crystal, space group, case, method, remark, result
orthorhombic Ag₂HgThTi₄O₁₂, "Immm, no. 71", -, r2SCANh, -, mean atomic volume 11 Å3/atom
monoclinic LiYVWO₆, "P2₁, no. 4", -, r2SCAN+U with independent particles and r2SCAN+U's gap, -, spread in the absorption edge across light polarizations 0.11 eV; high-frequency dielectric constant ε∞ in the independent-particle approximation 7.28; abs. coeff. (589 nm) 8.93 per μm; theoretical maximum solar cell efficiency for a film 30 nm thick 14.6 %
RhSn, Pnma, -, r²SCAN, -, magnetic moment per atom 0.0 μB/atom
gamma-tellurium dioxide, -, (210) facet, r²SCAN, -, γ_surf 0.4 J/m2
triclinic Ca₄LaBiTa₂O₁₂, "P1, no. 1", (011) facet, r²SCAN, perhaps lowered by a distortion, γ_surf 1.2 J/m2
defect chalcopyrite CdAl₂Te₄, "I4̄, no. 82", (110) facet, r2SCAN+rVV10, may be polar, γ_surf 0.6 J/m2
rhombohedral CaBi₆S₄, "R3̄m, no. 166", -, r²SCAN, -, ΔHf -0.6 eV per atom
tetragonal Zn₅SeS₄, "I4̄m2, no. 119", -, r²SCAN, -, mean atomic volume 20 Å3/atom
Gd2ReMnB4, P21/m, -, r²SCAN, -, G 112 GPa; elastic modulus 269 GPa
monoclinic Tl₄Si₂Te₅Se, "P2₁, no. 4", temperature: 300, Boltzmann equation in r2SCAN+rVV10, -, "mean κ_lat at room temperature obtained by solving the phonon Boltzmann equation with r2SCAN force constants 0.22 W/mK; minimum over directions of the lattice thermal conductivity κl at room temperature from r2SCAN Boltzmann transport 0.19 W/mK; highest-to-lowest directional ratio of lattice thermal conductivity κl at room temperature obtained by solving the BTE with r2SCAN force constants 1.39; mean relative phonon linewidth at room temperature (BTE, r2SCAN) 6.95 %; off-diagonal share of the lattice thermal conductivity at room temperature from r2SCAN Boltzmann transport 49.99 %"
cubic AgTe, "Fm3̄m, no. 225", -, G0W0 from r2SCAN, -, inelastic lifetime τ of 2 eV electrons in the G0W0 approximation 17.7 fs; mean free path for inelastic scattering of 2 eV electrons at the G0W0 level 19.4 nm; mean free path for inelastic scattering of 5 eV electrons at the G0W0 level 3.1 nm; G0W0 hole lifetime at 2 eV 3.2 fs; inelastic scattering length of holes at 2 eV in the G0W0 approximation 2.5 nm
zincblende zinc selenide, -, "carriers: holes, per-atom: 0.1", r²SCAN, -, r2SCAN superconducting transition temperature at a doping of 0.1 holes per atom 0.0 K; r2SCAN superconducting transition temperature from anisotropic theory with 0.1 holes per atom 0.0 K; r2SCAN electron-phonon coupling constant λ at a doping of 0.1 holes per atom 0.22; logarithmic average phonon frequency ω_log at 0.1 holes per atom in r2SCAN 12.1 meV